Compound  Case  Theory  Remark  Result
methylated amorphous SiO2 (a model of SiOCH), with 2.8 Si-CH3 and 1.4 OH per nm²  reaction C-H* + RuO4 → C-(RuO4·H)* at a full inhibitor layer of methanesulfonic acid (bound by MeSO3H + OH* → CH3SO3* + H2O; 0.7 per nm²), 1.45 nm² cell, gas at 10 Pa  transition-state theory on ωB97M-V//r2SCAN+rVV10  not checked against measurements; one patch of a glass that a learned potential made; the product can fall back, so it assumes a further step that takes 1 s; the slab may have a lower form; with estimated vibrations  log₁₀ of the net reaction rate per surface site (s⁻¹) at 150 °C, side reactions ignored -9.4; log₁₀ of the net reaction rate per surface site (s⁻¹) at 250 °C, side reactions ignored -7.5; log₁₀ of the net reaction rate per surface site (s⁻¹) at 350 °C, side reactions ignored -6.3
W (110), bare  reaction [C2H3O2]* + Mo(C6H6)2 → [C2H3O2]Mo(C6H6)* + C6H6 at a full inhibitor layer of acetic acid (bound by AcOH → C2H3O2* + ½ H2; 7.4 per nm²), less one molecule per cell,, 1.48 nm² surface unit cell, gas-phase pressure of 10 Pa  transition-state theory on r2SCAN+rVV10  not checked against measurements; a lower path may exist; a structure isn't fully relaxed; from a constrained structure, not a true saddle; the top may be a constrained point on the way into the layer; the true top may be higher; with estimated vibrations  log₁₀ of the net reaction rate per surface site (s⁻¹) at 150 °C, side reactions ignored -29.5; log₁₀ of the net reaction rate per surface site (s⁻¹) at 250 °C, side reactions ignored -24.0; log₁₀ of the net reaction rate per surface site (s⁻¹) at 350 °C, side reactions ignored -20.2
bare Ru(0001)  reaction HfCl4 → HfCl4* (between the inhibitors) at a full inhibitor layer of butanal (bound by butanal → C4H7O* + ½ H2; 3.8 per nm²), 1.57 nm² cell, gas at 10 Pa  transition-state theory on optB88-vdW//r2SCAN+rVV10  not checked against measurements; from a constrained structure, not a true saddle; the inhibitors move aside, over an unknown barrier; the top may be a constrained point on the way into the layer; with estimated vibrations  log₁₀ of the net reaction rate per surface site (s⁻¹) at 150 °C, side reactions ignored 4.0; log₁₀ of the net reaction rate per surface site (s⁻¹) at 250 °C, side reactions ignored 3.4; log₁₀ of the net reaction rate per surface site (s⁻¹) at 350 °C, side reactions ignored 2.9
a-Si3N4 with 4.3 NH2/nm² and 4.3 NH/nm²  reaction MoOF4 → MoOF3* + F* (opening one of the surface's Si-N bonds), 1.16 nm² surface unit cell, gas-phase pressure of 10 Pa  transition-state theory on rev-vdW-DF2//r2SCAN+rVV10  this method missed its lab check on sticking probabilities; an electron probably moves on adsorption; its edge-sharing tetrahedra may be unusually reactive; one patch of a glass that a learned potential made; the product can fall back, so it assumes a further step that takes 1 s; the slab has a lower form  log₁₀ of the net reaction rate per surface site (s⁻¹) at 150 °C, side reactions ignored 1.7; log₁₀ of the net reaction rate per surface site (s⁻¹) at 250 °C, side reactions ignored 0.3; log₁₀ of the net reaction rate per surface site (s⁻¹) at 350 °C, side reactions ignored -1.8; log₁₀ of the net reaction rate per surface site (s⁻¹) at 450 °C, side reactions ignored -3.3
a-HfO2 (6.7 OH/nm²)  reaction O-H* + Hf(NMe2)4 → O-Hf(NMe2)3* + HNMe2 (Hf(NMe2)4 = tetrakis(dimethylamido)hafnium) at a full inhibitor layer of aniline (bound by aniline + OH* → C6H6N* + H2O; 4.2 per nm²), 1.19 nm² surface unit cell, gas-phase pressure of 10 Pa  transition-state theory on HSE06-D3(BJ)//r2SCAN+rVV10  not checked against measurements; a surface atom is drawn up, over an unknown barrier; an unconfirmed saddle; one patch of a glass that a learned potential made; with estimated vibrations  log₁₀ of the net reaction rate per surface site (s⁻¹) at 150 °C, side reactions ignored -28.4; log₁₀ of the net reaction rate per surface site (s⁻¹) at 250 °C, side reactions ignored -24.0; log₁₀ of the net reaction rate per surface site (s⁻¹) at 350 °C, side reactions ignored -21.0
bare (100) face of TiN  reaction [C6H6N]* + Ru(C6H6)(chd) → [C6H6N]Ru(C6H6)* + chd (Ru(C6H6)(chd) = (benzene)(1,3-cyclohexadiene)ruthenium) at a full inhibitor layer of aniline (bound by aniline → C6H6N* + ½ H2; 4.5 per nm²), less one molecule per cell,, 1.78 nm² surface unit cell, gas-phase pressure of 10 Pa  transition-state theory on optB88-vdW//r2SCAN+rVV10  not checked against measurements; a spectator ligand has slipped on or left its metal; an unconfirmed saddle; its electronic state is in doubt; the separated products may be too high; with estimated vibrations  log₁₀ of the net reaction rate per surface site (s⁻¹) at 150 °C, side reactions ignored -19.8; log₁₀ of the net reaction rate per surface site (s⁻¹) at 250 °C, side reactions ignored -16.3; log₁₀ of the net reaction rate per surface site (s⁻¹) at 350 °C, side reactions ignored -13.8
a-Al2O3 (7.2 OH/nm²)  reaction O-H* + Mo(NMe2)4 → O-Mo(NMe2)3* + HNMe2 (Mo(NMe2)4 = tetrakis(dimethylamido)molybdenum) at a full inhibitor layer of acetylacetone (enol) (bound by Hacac + OH* → C5H7O2* + H2O; 3.6 per nm²), 1.11 nm² surface unit cell, gas-phase pressure of 10 Pa  transition-state theory on HSE06-D3(BJ)//r2SCAN+rVV10  not checked against measurements; a surface atom is drawn up, over an unknown barrier; an unconfirmed saddle; one patch of a glass that a learned potential made; the slab has a lower form; with estimated vibrations  log₁₀ of the net reaction rate per surface site (s⁻¹) at 150 °C, side reactions ignored -39.3; log₁₀ of the net reaction rate per surface site (s⁻¹) at 250 °C, side reactions ignored -32.8; log₁₀ of the net reaction rate per surface site (s⁻¹) at 350 °C, side reactions ignored -28.4